Simulation summary

| Compound | Space group | Method | Remark | Mean electron effective mass [electron masses] |
|---|---|---|---|---|
| Sr3Be3SbAs2H3 | R3 | PBEsol+D3(BJ) | - | 0.58 |
| Y2InCu3O6 | C2/m | SOGGA | - | 0.72 |
| NaSbO2 | C2/c | r²SCAN+D3(BJ)-ATM | - | 0.41 |
| Ca2AlTaO6 | Fm-3m | GAM | - | 0.86 |
| Li5GaO4 | P2/m | DFT-r2SCAN | - | 0.57 |
| PtZnGe4N4 | P42/mcm | DFT-r2SCAN | doubtful | 0.36 |
| In3Al2P3Sb2 | Imm2 | r²SCAN+D3(BJ) | - | 0.12 |
| FrInO2 | I-42d | r²SCAN+D3(BJ)-ATM | - | 0.28 |
| YHCl2 | P63/mmc | TM | - | 0.90 |
| LiCaP | P-6m2 | DFT-r2SCAN | - | 0.66 |
| KGeP | R3m | r²SCAN+rVV10 | - | 0.32 |
| NaBZrO4 | I-4 | LDA+U | - | 0.69 |
| SrPb3Ga4O10 | P1 | DFT-PBEsol | - | 0.40 |
| KHgF | P4/nmm | DFT-PBEsol | - | 0.35 |
| Na2InSbI5Br | P1 | DFT-r2SCAN | doubtful | 0.68 |
| InGa4P3As2 | R3m | DFT-PBEsol | - | 0.06 |
| LuTaO4 | Cmc21 | DFT-PBEsol | - | 1.69 |
| Cs3RbSe2 | P-4m2 | optPBE-vdW | - | 0.32 |
| Hg2Mg4S3Se3 | P3m1 | DFT-PBEsol | - | 0.12 |
| PdPbF6 | R-3m | DFT-PBEsol | - | 0.66 |
| Mg4SnSiO8 | I-4 | r²SCAN+D3(BJ)-ATM | - | 0.40 |
| Ag2ZnHfTe4 | I-42m | DFT-PBEsol | - | 0.50 |
| K2CdThTe4 | P2/m | DFT-PBEsol | - | 0.58 |
| Rb2TiBr2Cl4 | I4/mmm | MS1 | doubtful | 2.91 |
| BaSO4 | I41/amd | SG4 | - | 0.53 |
| CsKLi2O2 | Cm | N12 | - | 0.47 |
| Ag2Ga2TeS3 | C2 | MS-PBEl | - | 0.14 |
| Ti2Pt2GeSi | P-4m2 | DFT-r2SCAN | doubtful | 0.58 |
| PbZn3TeSe2S | Pm | DFT-r2SCAN | - | 0.34 |
| Mg2TiSnO6 | R3 | SG4 | - | 0.88 |
| K2SnWO6 | Fm-3m | DFT (LDA) | doubtful | 1.70 |
| KAuS2 | P4/mbm | DFT-PBEsol | - | 0.66 |